First-principles data

[DFT (r2SCAN)] tetragonal BiZr2 [I4/mmm, no. 139]: magnetic moment = 0.00 μB/atom
[DFT (PBE)] hexagonal Mo3K2As3 [P-6m2, no. 187]: magnetic moment = 0.00 μB/atom
[r2SCAN+rVV10] cubic PdGeS [P213, no. 198]: magnetic moment = 0.00 μB/atom
[r2SCAN+U+rVV10] tetragonal Fe2CaSrO4 [I-42m, no. 121]: magnetic moment = 0.00 μB/atom